| Compound | Theory | Remark | Result |
|---|---|---|---|
| junction between AlAs$_{1-x}$Sb$_x$ (x = 0.5625) and AlAs$_{1-x}$Sb$_x$ (x = 0.3125), pseudomorphic on InP(001) | HSE06 + spin-orbit coupling | - | band offset CBM(AlAs$_{0.6875}$Sb$_{0.3125}$) − CBM(AlAs$_{0.4375}$Sb$_{0.5625}$) -0.126 eV; band offset VBM(AlAs$_{0.4375}$Sb$_{0.5625}$) − VBM(AlAs$_{0.6875}$Sb$_{0.3125}$) 0.169 eV; calculated bandgap of AlAs$_{0.4375}$Sb$_{0.5625}$ 1.480 eV; calculated bandgap of AlAs$_{0.6875}$Sb$_{0.3125}$ 1.523 eV |
| Al0.0625Ga0.9375Sb/In0.25Al0.75P0.1875Sb0.8125 on GaSb(110) | HSE06 + spin-orbit coupling | - | band offset CBM(In$_{0.25}$Al$_{0.75}$P$_{0.1875}$Sb$_{0.8125}$) − CBM(Al$_{0.0625}$Ga$_{0.9375}$Sb) 0.316 eV; band offset VBM(Al$_{0.0625}$Ga$_{0.9375}$Sb) − VBM(In$_{0.25}$Al$_{0.75}$P$_{0.1875}$Sb$_{0.8125}$) 0.401 eV; calculated bandgap of Al$_{0.0625}$Ga$_{0.9375}$Sb 0.640 eV; calculated bandgap of In$_{0.25}$Al$_{0.75}$P$_{0.1875}$Sb$_{0.8125}$ 1.357 eV |
| junction between InAs$_{1-x}$Sb$_x$ (x = 0.8125) and In$_x$Al$_{1-x}$Sb (x = 0.6875), pseudomorphic on In$_{0.6875}$Al$_{0.3125}$Sb(001) | HSE06 + spin-orbit coupling | a layer has next to no gap | band offset CBM(In$_{0.6875}$Al$_{0.3125}$Sb) − CBM(InAs$_{0.1875}$Sb$_{0.8125}$) 0.571 eV; band offset VBM(InAs$_{0.1875}$Sb$_{0.8125}$) − VBM(In$_{0.6875}$Al$_{0.3125}$Sb) 0.076 eV; calculated bandgap of InAs$_{0.1875}$Sb$_{0.8125}$ -0.014 eV; calculated bandgap of In$_{0.6875}$Al$_{0.3125}$Sb 0.634 eV |
| junction between Sr$_x$Pb$_{1-x}$HfO$_3$ (x = 0.5) and SrHfO$_3$, pseudomorphic on SrHfO$_3$(001) | a dielectric-dependent hybrid + spin-orbit coupling | this method failed a lab check: barrier for electrons | band offset CBM(SrHfO$_3$) − CBM(Sr$_{0.5}$Pb$_{0.5}$HfO$_3$) 0.960 eV |
| SrHfO3/LaAl0.5Y0.5O3 on LaAl0.5Y0.5O3(001) | a dielectric-dependent hybrid + spin-orbit coupling | this method failed a lab check: barrier for electrons | band offset CBM(LaAl$_{0.5}$Y$_{0.5}$O$_3$) − CBM(SrHfO$_3$) 0.747 eV |
| Zn0.875Mg0.125S0.3125Se0.6875/ZnS0.1875Se0.5625Te0.25 on GaAs(001) | HSE06 + spin-orbit coupling | - | band offset CBM(ZnS$_{0.1875}$Se$_{0.5625}$Te$_{0.25}$) − CBM(Zn$_{0.875}$Mg$_{0.125}$S$_{0.3125}$Se$_{0.6875}$) -0.004 eV; band offset VBM(Zn$_{0.875}$Mg$_{0.125}$S$_{0.3125}$Se$_{0.6875}$) − VBM(ZnS$_{0.1875}$Se$_{0.5625}$Te$_{0.25}$) -0.616 eV; calculated bandgap of Zn$_{0.875}$Mg$_{0.125}$S$_{0.3125}$Se$_{0.6875}$ 2.591 eV; calculated bandgap of ZnS$_{0.1875}$Se$_{0.5625}$Te$_{0.25}$ 1.971 eV |
| In0.375Al0.625As0.125P0.875/AlAs on Al0.125Ga0.875As(001) | HSE06 + spin-orbit coupling | - | band offset CBM(AlAs) − CBM(In$_{0.375}$Al$_{0.625}$As$_{0.125}$P$_{0.875}$) 0.040 eV; band offset VBM(In$_{0.375}$Al$_{0.625}$As$_{0.125}$P$_{0.875}$) − VBM(AlAs) -0.177 eV; calculated bandgap of In$_{0.375}$Al$_{0.625}$As$_{0.125}$P$_{0.875}$ 2.111 eV; calculated bandgap of AlAs 1.974 eV |
| junction between MgS$_{1-x}$Te$_x$ (x = 0.4375) and Hg$_x$Mg$_{1-x}$S (x = 0.5625), pseudomorphic on InP(001) | HSE06 + spin-orbit coupling | - | band offset CBM(Hg$_{0.5625}$Mg$_{0.4375}$S) − CBM(MgS$_{0.5625}$Te$_{0.4375}$) -1.666 eV; band offset VBM(MgS$_{0.5625}$Te$_{0.4375}$) − VBM(Hg$_{0.5625}$Mg$_{0.4375}$S) 0.646 eV; calculated bandgap of MgS$_{0.5625}$Te$_{0.4375}$ 2.755 eV; calculated bandgap of Hg$_{0.5625}$Mg$_{0.4375}$S 1.735 eV |
| junction between AlAs and In$_x$Al$_{1-x}$As (x = 0.125), pseudomorphic on GaP$_{0.5}$Sb$_{0.5}$(001) | HSE06 + spin-orbit coupling | - | band offset CBM(In$_{0.125}$Al$_{0.875}$As) − CBM(AlAs) 0.095 eV; band offset VBM(AlAs) − VBM(In$_{0.125}$Al$_{0.875}$As) -0.052 eV; calculated bandgap of AlAs 1.822 eV; calculated bandgap of In$_{0.125}$Al$_{0.875}$As 1.866 eV |
| GaAs0.75Sb0.25/AlAs on GaAs(001) | HSE06 + spin-orbit coupling | - | band offset CBM(AlAs) − CBM(GaAs$_{0.75}$Sb$_{0.25}$) 0.047 eV; band offset VBM(GaAs$_{0.75}$Sb$_{0.25}$) − VBM(AlAs) 0.983 eV; calculated bandgap of GaAs$_{0.75}$Sb$_{0.25}$ 0.941 eV; calculated bandgap of AlAs 1.971 eV |
| CaTi₀.₅Ge₀.₅O₃/BiAl₀.₇₅Sc₀.₂₅O₃ (substrate: BiAl₀.₇₅Sc₀.₂₅O₃(001)) | a dielectric-dependent hybrid + spin-orbit coupling | this method failed a lab check: barrier for electrons | band offset CBM(BiAl$_{0.75}$Sc$_{0.25}$O$_3$) − CBM(CaTi$_{0.5}$Ge$_{0.5}$O$_3$) -0.651 eV |
| junction between In$_{0.75}$Ga$_{0.25}$As$_{0.9375}$Sb$_{0.0625}$ and Al$_{0.9375}$Ga$_{0.0625}$As$_{0.3125}$Sb$_{0.6875}$, pseudomorphic on InAs(001) | HSE06 + spin-orbit coupling | - | band offset CBM(Al$_{0.9375}$Ga$_{0.0625}$As$_{0.3125}$Sb$_{0.6875}$) − CBM(In$_{0.75}$Ga$_{0.25}$As$_{0.9375}$Sb$_{0.0625}$) 1.214 eV; band offset VBM(In$_{0.75}$Ga$_{0.25}$As$_{0.9375}$Sb$_{0.0625}$) − VBM(Al$_{0.9375}$Ga$_{0.0625}$As$_{0.3125}$Sb$_{0.6875}$) 0.009 eV; calculated bandgap of In$_{0.75}$Ga$_{0.25}$As$_{0.9375}$Sb$_{0.0625}$ 0.176 eV; calculated bandgap of Al$_{0.9375}$Ga$_{0.0625}$As$_{0.3125}$Sb$_{0.6875}$ 1.398 eV |